crystal & system & functional & remark & hafnium 4f7/2 ionisation energy referred to the adsorbate-free surface's vacuum level after calibration against a single measured line [eV] \\
\hline
β-Si₃N₄(0001) surface with 6.0 OH and 6.0 NH groups per nm² & Hf atom (in C8H25HfN4; bonded to 4 N, and to O of the surface) of reacted Hf(NMe2)4 (turned into C8H25HfN4 (with H from the slab, on O)), adsorbed at a surface density of 0.67 × 10¹⁴ per cm² & r2SCAN ΔSCF on r2SCAN+rVV10 geometries & its lab check passed, but had no case like this; the surface is metastable, as it has a lower form; its calibration, in a metal, may not carry over; other products may be lower; less sure for a transition metal in a compound & 20.66 \\